First-principles data

HfRh6Ge3P (P-6m2) | r2SCAN | number of 4p electrons per germanium atom in filled states 2.7 | centre of gravity of the occupied Ge 4p states with respect to the Fermi energy -4.43 eV | number of 3p electrons per phosphorus atom in filled states 3.4 | centre of gravity of the occupied P 3p states with respect to the Fermi energy -5.93 eV
Li2PdPb2 (Fddd) | r2SCAN | number of 4d electrons per palladium atom in filled states 9.4 | centre of gravity of the occupied Pd 4d states with respect to the Fermi energy -2.99 eV | number of 6s electrons per lead atom in filled states 1.6 | centre of gravity of the occupied Pb 6s states with respect to the Fermi energy -8.57 eV | number of 6p electrons per lead atom in filled states 2.8 | centre of gravity of the occupied Pb 6p states with respect to the Fermi energy -2.22 eV